| Formula | Symmetry | Functional | Result |
|---|---|---|---|
| AuSn2Zn | No. 160 | DFT-r2SCAN | ⟨V_Bader⟩(Au) 24.5 Å3; ⟨V_Bader⟩(Zn) 15.0 Å3; ⟨V_Bader⟩(Sn) 26.1 Å3 |
| Al2CMn2Y | No. 123 | DFT-r2SCAN | ⟨V_Bader⟩(Y) 15.8 Å3; ⟨V_Bader⟩(Mn) 15.0 Å3; ⟨V_Bader⟩(Al) 15.3 Å3; ⟨V_Bader⟩(C) 12.5 Å3 |
| KTiVCl6 | C2/c | r²SCAN+U+rVV10 | ⟨V_Bader⟩(K) 21.6 Å3; ⟨V_Bader⟩(Ti) 9.6 Å3; ⟨V_Bader⟩(V) 11.3 Å3; ⟨V_Bader⟩(Cl) 31.7 Å3 |
| CoY4Zn | No. 15 | DFT-r2SCAN | ⟨V_Bader⟩(Y) 21.9 Å3; ⟨V_Bader⟩(Co) 28.8 Å3; ⟨V_Bader⟩(Zn) 38.3 Å3 |
| PbSe5U2 | No. 14 | r²SCAN+rVV10 | ⟨V_Bader⟩(Pb) 25.1 Å3; ⟨V_Bader⟩(U) 20.3 Å3; ⟨V_Bader⟩(Se) 28.4 Å3 |
| Co4Hf3Si4 | No. 71 | DFT-r2SCAN | ⟨V_Bader⟩(Hf) 12.9 Å3; ⟨V_Bader⟩(Co) 12.8 Å3; ⟨V_Bader⟩(Si) 15.2 Å3 |
| AuPtSr2 | No. 123 | DFT-r2SCAN | ⟨V_Bader⟩(Sr) 18.5 Å3; ⟨V_Bader⟩(Pt) 33.0 Å3; ⟨V_Bader⟩(Au) 34.1 Å3 |
| KLi6O6Sb | No. 166 | DFT-r2SCAN | ⟨V_Bader⟩(K) 17.6 Å3; ⟨V_Bader⟩(Li) 2.9 Å3; ⟨V_Bader⟩(Sb) 9.2 Å3; ⟨V_Bader⟩(O) 15.9 Å3 |
| Mg14ZnZr | No. 187 | DFT-r2SCAN | ⟨V_Bader⟩(Mg) 16.2 Å3; ⟨V_Bader⟩(Zr) 80.0 Å3; ⟨V_Bader⟩(Zn) 40.5 Å3 |
| CNNb4Sn2 | No. 164 | DFT-r2SCAN | ⟨V_Bader⟩(Nb) 14.0 Å3; ⟨V_Bader⟩(Sn) 24.2 Å3; ⟨V_Bader⟩(C) 11.7 Å3; ⟨V_Bader⟩(N) 10.3 Å3 |
| AlAs2Ni7 | No. 139 | DFT-r2SCAN | ⟨V_Bader⟩(Ni) 12.4 Å3; ⟨V_Bader⟩(Al) 5.2 Å3; ⟨V_Bader⟩(As) 15.3 Å3 |
| RhS6Te2 | No. 12 | r²SCAN+rVV10 | ⟨V_Bader⟩(Rh) 13.9 Å3; ⟨V_Bader⟩(Te) 19.7 Å3; ⟨V_Bader⟩(S) 25.1 Å3 |